Simulation summary

Formula	Space group	Theory	Result
Nb2Ta3Cu15S20	#111	r2SCAN	K/G 1.57; longitudinal speed of sound 4.11 km/s; transverse speed of sound 2.41 km/s; vm 2.68 km/s; Debye temperature TD 290 K; theoretical minimum κL 0.66 W m⁻¹ K⁻¹
Mg11Sr	#141	r2SCAN	bulk resistivity times mean free path along the axis where the product is largest 32.2 ×10⁻¹⁶ Ω m²
Cu3LiRb2F12	#166	r2SCAN	atomic volume 14.0 A^3/atom
Pt3CoGe4	#6	r2SCAN	plasma frequency 3.26 eV; r.m.s. Fermi speed 5.28 ×10⁵ m/s; product of resistivity and mean free path 26.5 ×10⁻¹⁶ Ω m²; plasma frequency along the direction where it is lowest 2.95 eV; ωp,max 3.56 eV; figure of merit ρλ along the optimal transport axis 25.2 ×10⁻¹⁶ Ω m²
TlCd3La4	#166	r2SCAN	N(EF) 0.94 per eV per atom
CdHg2F6	#136	r2SCAN	computed bandgap 1.55 eV
V2Br3Cl	C2/m	r2SCAN+U+rVV10	avg. Bader vol. (V) 11.8 Å³; avg. Bader vol. (Br) 32.2 Å³; avg. Bader vol. (Cl) 28.6 Å³
Sc3RuIn3Ge2	P-62m	r2SCAN	mean interband ε″ (800–2500 nm) 19